Simulation summary

With DFT (PBE), we obtain for monoclinic TiWTaC3 (C2, #5) a DOS near EF (about ±0.4 eV) of 0.354 states/eV per atom. With MACE-MPA-0 (machine-learned potential), we obtain for orthorhombic ordered Ga0.5Al0.5P (Pmc21, #26) a formation energy of -0.52 eV atom⁻¹. Calculations on monoclinic ordered Sc0.5In0.125Al0.375N (C2/m, #12) (uniaxial [100] strain of +1%, laterally clamped) with DFT (PBE) yield a conduction-band effective mass of 0.47 m0. Calculations on Rb2MoO4 (Fd-3m) with DFT (PBE) yield a minimum optical phonon frequency ω_min at the Γ point (imaginary modes negative) of 16.88 cm-1. With PBE+U, we obtain for cubic Gd3Co3C (Fd-3m, #227) a formation energy of -0.07 eV atom⁻¹. With optB88-vdW, we obtain for tetragonal KH2N (P42/ncm, #138) a conduction-band effective mass of 0.40 m0. With PET-OMat-S (machine-learned potential), we obtain for monoclinic RhCu (Cm, #8) a compression modulus of 184 GPa. Calculations on NiZnTe2 (R3m) with r2SCAN+rVV10 yield a DOS near EF (about ±0.2 eV) of 0.748 states/eV per atom and a ⟨vF⟩ of 4.723 10⁵ m/s.